Simulation summary

M'-LuTaO₄ (010) (P2/c), 10.8 Å film by PBEsol → specific surface energy 0.72 J/m^2
B2 NiAl (Pm-3m), (110) surface, 10.0 Å film by LDA → specific surface energy 1.88 J/m^2
HfTaN₂ (112̄0) (P6̄m2), 7.5 Å film by PET-MAD-S 1.6 (machine-learned potential) → specific surface energy 2.78 J/m^2
HfTa₃ (010) (Cmmm), 9.5 Å film by PBEsol → specific surface energy 2.25 J/m^2
La₂FeO₂S₂ (010) (C2/m), 3.9 Å film by PET-OMat-S (machine-learned potential) → specific surface energy 0.71 J/m^2
SrCu₂Sb₂ (100) (P4/nmm), 6.9 Å film by vdW-DF → specific surface energy 0.65 J/m^2
CaSO₄ (110) (F4̄3m), 6.0 Å film by PBE+D4 (remark: doubtful: it includes the strain energy of another functional's geometry) → specific surface energy 0.22 J/m^2
NbMnGe (101̄0) (P6̄2m), 11.0 Å film by MACE-MPA-0 (machine-learned potential) → specific surface energy 2.02 J/m^2
ordered InP₀.₅Sb₀.₅ (112̄0) (P3m1), 4.4 Å film by PBE → specific surface energy 0.28 J/m^2
Hf3ZrN4 (Imm2), (100) surface, 4.7 Å film by r²SCAN+rVV10 (remark: doubtful: it includes the strain energy of another functional's geometry) → specific surface energy 2.92 J/m^2
δ′-LiAl₃ (111) (Pm3̄m), 6.9 Å film by PBEsol → specific surface energy 0.91 J/m^2
9R Li (112̄0), 4.6 Å film by PET-OMat-S (machine-learned potential) → specific surface energy 0.47 J/m^2